DFT results

Sc5PdPt2 (space group Pbam) by r2SCAN -> enthalpy of formation -0.93 eV atom⁻¹
La2MgCu4Si3 (space group P-4m2) by r2SCAN -> enthalpy of formation -0.50 eV atom⁻¹
CuAu12Zn7 (space group R-3) by r2SCAN -> enthalpy of formation -0.13 eV atom⁻¹
Cu3Sn3S8 (space group R-3m) by r2SCAN -> enthalpy of formation -0.43 eV atom⁻¹
AgS (space group Cmcm) by r2SCAN -> enthalpy of formation -0.07 eV atom⁻¹
CaAg2Ga (space group R-3m) by r2SCAN -> enthalpy of formation -0.25 eV atom⁻¹
La2Ni2O5 (space group P42/m) by r²SCAN+U -> enthalpy of formation -2.50 eV atom⁻¹
AgAu5Zn (space group P4/mmm) by r2SCAN -> enthalpy of formation -0.08 eV atom⁻¹
ScSeS (space group P21) by r2SCAN -> enthalpy of formation -1.65 eV atom⁻¹
ZrFe2SiC (space group Cmcm) by r2SCAN -> enthalpy of formation -0.44 eV atom⁻¹
LaCuF5 (space group C2/c) by r²SCAN+U -> enthalpy of formation -3.29 eV atom⁻¹
CaDyCuTe3 (space group P21/m) by r²SCAN+rVV10 -> enthalpy of formation -1.34 eV atom⁻¹
C7H4CdN4O3 (space group P21/c) by r²SCAN+rVV10 -> enthalpy of formation -0.37 eV atom⁻¹
Zn2MnTaO6 (space group P1) by r²SCAN+U -> enthalpy of formation -2.28 eV atom⁻¹
Y3Pd4In2 (space group C2/m) by r2SCAN -> enthalpy of formation -0.83 eV atom⁻¹
CaCd3Br8 (space group R-3m) by r²SCAN+rVV10 -> enthalpy of formation -1.35 eV atom⁻¹